First-principles data

Compound & Symmetry & Theory & Result \\
\hline
orthorhombic YTaON$_2$ & Pnma, #62 & DFT-r2SCAN & energy above the ground-state hull 51 meV atom⁻¹; atomization energy per atom 7.10 eV atom⁻¹; ρ$_{calc}$ 8.51 g/cm^3; heat of formation with spin-orbit effects included -2.195 eV atom⁻¹ \\
tetragonal La$_{10}$S$_{19}$ & P4$_2$/n, #86 & DFT-r2SCAN & mean atomic volume 24 A^3/atom \\
orthorhombic SrZnOSe & Pnma, #62 & DFT-r2SCAN & B$_0$ 62 GPa \\
monoclinic MgBeSe$_2$ & Cm, #8 & DFT-r2SCAN & electron effective mass along [010] 0.40 mₑ; conduction-band effective mass at 4° from the c axis 0.44 mₑ; electron effective mass at 4° from the normal to the bc plane 0.51 mₑ \\
monoclinic K$_3$Pm$_2$TbS$_6$ & C2/m, #12 & r2SCAN+rVV10 & ΔE(VB1–VB2) 0.00 eV \\
tetragonal FeNiP & I-4m2, #119 & DFT-r2SCAN & worst-axis ρ$_{0λ}$ 48.1 ×10⁻¹⁶ Ω m² \\
rhombohedral RbAg$_2$BiBr$_6$ & R3, #146 & r2SCAN+rVV10 & nearest-neighbour bond length d(Ag–Br) 2.79 Å; nearest-neighbour bond length d(Bi–Br) 2.83 Å; nearest-neighbour bond length d(Rb–Br) 3.31 Å \\
cubic YScIrZn & F-43m, #216 & DFT-r2SCAN & B$_0$ 111 GPa \\
orthorhombic ScHf$_2$P$_3$ & Pnma, #62 & DFT-r2SCAN & Sc 3d orbital occupancy per atom 1.9; barycentre of the filled part of the Sc 3d band referenced to the Fermi energy -3.42 eV; Hf 5d orbital occupancy per atom 3.1; P 3p orbital occupancy per atom 3.9; barycentre of the filled part of the P 3p band referenced to the Fermi energy -4.15 eV \\
monoclinic AgRhSe$_4$ & P2/m, #10 & DFT-r2SCAN & CIELAB lightness L* 75; colour parameter a* 2; CIELAB b* (+ yellow, − blue) 4; CIELAB chroma 4 \\
cubic Y$_{12}$Pd$_6$Al & Im-3, #204 & DFT-r2SCAN & electric field gradient V$_{zz}$ at Al 0.00 ×10²¹ V/m² \\
tetragonal Rh$_2$GaSn & P4/mmm, #123 & DFT-r2SCAN & electronic density of states at the Fermi level N(E$_F$) 0.35 per eV per atom \\